compound, symmetry, method, result
Ti3Co2In, P4/mmm, r2SCAN meta-GGA, nearest neighbours (Ti–Co) 2.55 Å; nearest neighbours (In–In) 2.94 Å
Li2CdUSe4, P2/m, r2SCAN meta-GGA, nearest neighbours (Li–Se) 2.73 Å; nearest neighbours (U–Se) 2.80 Å; nearest neighbours (Cd–Se) 2.83 Å
Pd7Sb, "Fm-3m, no. 225", r2SCAN meta-GGA, nearest neighbours (Pd–Pd) 2.80 Å; nearest neighbours (Pd–Sb) 2.80 Å
LaPd3Se4, "Pm-3n, no. 223", r2SCAN meta-GGA, nearest neighbours (Pd–Se) 2.50 Å; nearest neighbours (La–Se) 3.07 Å
BaSr2Zn, I4/mmm, r2SCAN meta-GGA, nearest neighbours (Sr–Zn) 3.43 Å; nearest neighbours (Ba–Zn) 3.48 Å; nearest neighbours (Sr–Sr) 4.08 Å
PaMo6S8, "R-3, no. 148", r2SCAN meta-GGA, nearest neighbours (Mo–S) 2.41 Å; nearest neighbours (Pa–S) 2.73 Å
Hf2FePd9, "P4/mmm, no. 123", r2SCAN meta-GGA, nearest neighbours (Fe–Pd) 2.75 Å; nearest neighbours (Pd–Pd) 2.75 Å; nearest neighbours (Hf–Pd) 2.77 Å
CaZrO3, "R-3c, no. 167", r2SCAN meta-GGA, nearest neighbours (Zr–O) 2.09 Å; nearest neighbours (Ca–O) 2.30 Å
SrTiO3, "R-3, no. 148", r2SCAN meta-GGA, nearest neighbours (Ti–O) 1.89 Å; nearest neighbours (Sr–O) 2.42 Å
In5Se5Cl, "P2_1/m, no. 11", r²SCAN+rVV10, nearest neighbours (In–Se) 2.63 Å; nearest neighbours (In–Cl) 2.91 Å
Ti3Ru2Rh, P4/mmm, r2SCAN meta-GGA, nearest neighbours (Ti–Ru) 2.64 Å; nearest neighbours (Ti–Rh) 2.68 Å
TiWB, "Fmmm, no. 69", r2SCAN meta-GGA, nearest neighbours (B–B) 2.33 Å; nearest neighbours (W–B) 2.37 Å; nearest neighbours (Ti–B) 2.41 Å
Rb3CePm2S6, "C2/m, no. 12", r²SCAN+rVV10, nearest neighbours (Pm–S) 2.84 Å; nearest neighbours (Ce–S) 2.87 Å; nearest neighbours (Rb–S) 3.32 Å
TiRhP, P-62m, r2SCAN meta-GGA, nearest neighbours (Rh–P) 2.35 Å; nearest neighbours (Ti–P) 2.56 Å
Zr2MoGa, "P4/mmm, no. 123", r2SCAN meta-GGA, nearest neighbours (Zr–Ga) 2.90 Å; nearest neighbours (Zr–Mo) 2.90 Å
U3Co3Sb4, "I-43d, no. 220", r2SCAN meta-GGA, nearest neighbours (Co–Sb) 2.61 Å; nearest neighbours (U–Co) 2.87 Å